Calculated properties

Calculations on the gas-phase conversion of NbBr₅ to Nb(SiCl₃)Br₄ via silylation by Si₂Cl₆ with release of SiBrCl₃ with PW6B95-D3(BJ)//ωB97X-D3(BJ) (remark: not checked against measurements; an atom bridges the metal and another atom in the product) yield a ΔH_r(T = 298 K) of 5.7 kJ/mol.

With r2SCAN+rVV10, we obtain for a shorted capacitor of wurtzite Al0.67Sc0.33N (0001) between Pt(111) electrodes (8 cation planes thick, ordered alloy with zigzag chains of the rarer cation, fcc Pt strained to fit the film, abrupt single-domain model, polarized from bottom to top, with one added N atom in the layer of cation plane 6 from the bottom, one per 55 Å², neutral cell, planes counted from the interface that the polarization points away from) (remark: not checked against measurements) a Bader charge averaged over the cations in cation plane 1 of 2.23 e, a Bader charge averaged over the cations in cation plane 2 of 2.23 e, a Bader charge averaged over the cations in cation plane 3 of 2.23 e, a Bader charge averaged over the cations in cation plane 4 of 2.23 e, a Bader charge averaged over the cations in cation plane 5 of 2.23 e and a Bader charge averaged over the cations in cation plane 6 of 2.22 e.